DFT results

elementary step *CH2N → *HCN + *H on the Ni/Si-terminated (010) facet of NiSi in the cell setting with b < a < c by RPBE//rev-vdW-DF2 -> activation energy (E_a) relative to the adsorbed reactant state 1.01 eV
the reaction CCCCO* → CCC* + CO* on Ru(10-11) by r2SCAN+rVV10//rev-vdW-DF2 (remark: the same calculation in rev-vdW-DF2 missed its lab check) -> activation energy (E_a) relative to the adsorbed reactant state 0.38 eV
*MoO2(NH2)Br2 → *MoO2(HBr)(NH)Br on β-Mo2N(001) (Mo/N termination) by optB88-vdW//rev-vdW-DF2 (remark: the same calculation in rev-vdW-DF2 missed its lab check; the top lies below the separated reactants or products) -> activation energy (E_a) relative to the adsorbed reactant state 1.56 eV
loss of one H atom from adsorbed NH3 to the Rh(111) surface, leaving NH2* and H*, at a NH precoverage of 6.0 per nm², in-plane cell area 1.01 nm² by r2SCAN+rVV10//rev-vdW-DF2 (remark: the same calculation in rev-vdW-DF2 missed its lab check on clean surfaces' barriers; the slab's lower magnetic state isn't used) -> activation energy (E_a) relative to the adsorbed reactant state 1.29 eV, reverse E_a relative to isolated adsorbed products 1.11 eV, transition-state energy relative to the gas-phase reactant 0.44 eV, ΔE_TS relative to the clean surface (gas-phase reference for both) 0.32 eV
Al(acac)Cl* dissociation to AlCl* and acac* on Al/Ir-terminated IrAl(110), acac: acetylacetonate by rev-vdW-DF2 (remark: this method missed its lab check; DFT didn't follow the whole path) -> activation energy (E_a) relative to the adsorbed reactant state 1.43 eV
breakdown of CC(C)O already adsorbed on molybdenum (321) into CCO* and adsorbed C by rev-vdW-DF2 (remark: this method missed its lab check) -> activation energy (E_a) relative to the adsorbed reactant state 1.03 eV
scission of surface-bound SiH3OH into surface-bound SiH3 and OH on W(110) by rev-vdW-DF2 (remark: this method missed its lab check; it probably has a faster way to split) -> activation energy (E_a) relative to the adsorbed reactant state 0.54 eV, transition-state energy relative to the gas-phase reactant -2.29 eV
breakup of surface-bound Ir(C2H4) into surface-bound Ir and C2H4 fragments on (111)-oriented iridium predosed with iodine to a surface density of 3.9 atoms/nm², in-plane cell area 1.03 nm² by RPBE//rev-vdW-DF2 (remark: DFT didn't follow the whole path) -> activation energy (E_a) relative to the adsorbed reactant state 1.55 eV, reverse E_a relative to isolated adsorbed products 0.75 eV
SiCl2CH3(ads) → SiClCH3(ads) + Cl(ads) on hexagonal MoSi2(10-11) (Si termination) by rev-vdW-DF2 (remark: this method missed its lab check) -> activation energy (E_a) relative to the adsorbed reactant state 0.16 eV
reaction Ni(tmeda)* → Ni(CH3N(CH3)CH2CHN(CH3)CH3)* + H* on Si-terminated NiSi2(111), tmeda: tetramethylethylenediamine by optB88-vdW//rev-vdW-DF2 (remark: the same calculation in rev-vdW-DF2 missed its lab check) -> activation energy (E_a) relative to the adsorbed reactant state 1.39 eV
elementary step AlHI2* → AlI2* + H* at the Al/Co-terminated (110) surface of CoAl by optB88-vdW//rev-vdW-DF2 (remark: the same calculation in rev-vdW-DF2 missed its lab check; an adsorbate has partly split; only an estimate, as no saddle converged) -> activation energy (E_a) relative to the adsorbed reactant state 0.26 eV
reaction Al(N(CH3)2)2(Me-amd)* → Al(N(CH3)2)2* + Me-amd* on Al-terminated RuAl(100), Me-amd: N,N'-dimethylacetamidinate by optB88-vdW//rev-vdW-DF2 (remark: the same calculation in rev-vdW-DF2 missed its lab check; the saddle is mainly another motion than the bond's breaking) -> activation energy (E_a) relative to the adsorbed reactant state 0.77 eV, transition-state energy relative to the gas-phase reactant -2.23 eV
the reaction CH3O* → CH3* + O* on Si-terminated CoSi2(111) by RPBE//rev-vdW-DF2 -> activation energy (E_a) relative to the adsorbed reactant state 1.89 eV
reaction AlH(Cp)* → AlH* + (Cp)* on Al-terminated γ-TiAl(110) by optB88-vdW//rev-vdW-DF2 (remark: the same calculation in rev-vdW-DF2 missed its lab check) -> activation energy (E_a) relative to the adsorbed reactant state 0.48 eV
the reaction Ti(N(CH3)2)2(NH)Cl* → Ti(N(CH3)2)2Cl* + NH* on N/Ti-terminated TiN(100) by rev-vdW-DF2 (remark: this method missed its lab check) -> activation energy (E_a) relative to the adsorbed reactant state 2.71 eV
reaction Al(dmap)I* → Al(dmap)* + I* on Al-terminated θ-CuAl2(001), dmap: 1-dimethylamino-2-propoxide by optB88-vdW//rev-vdW-DF2 (remark: the same calculation in rev-vdW-DF2 missed its lab check; the top lies below the separated reactants or products) -> activation energy (E_a) relative to the adsorbed reactant state 0.33 eV